{"formula": "reaction 1/2 AlH3(N(CH3)3)(g) + 1/2 [Cu(Me-amd)]2(g) → Cu(s) + 1/2 AlH2(Me-amd)(g) + 1/2 HMe-amd(g) + 1/2 N(CH3)3(g)", "case": "HMe-amd: N,N'-dimethylacetamidine, Me-amd: N,N'-dimethylacetamidinate", "xc": "optB88-vdW//rev-vdW-DF2", "remark": "this method missed its lab check, putting depositions too far uphill", "reaction energy (electronic) [eV]": -0.84, "ΔG at 200 °C with each gas at 1 bar [eV]": -1.30, "ΔG at 300 °C with each gas at 1 bar [eV]": -1.40, "ΔG at 400 °C with each gas at 1 bar [eV]": -1.49}
{"formula": "WCl5(g) + 5/4 N2H4(g) → W(s) + 5/4 N2(g) + 5 HCl(g)", "xc": "r2SCAN+rVV10//rev-vdW-DF2", "remark": "this method missed its lab check, putting depositions too far uphill", "reaction energy (electronic) [eV]": 0.68, "ΔG at 200 °C with each gas at 1 bar [eV]": -2.41, "ΔG at 300 °C with each gas at 1 bar [eV]": -2.92, "ΔG at 400 °C with each gas at 1 bar [eV]": -3.45}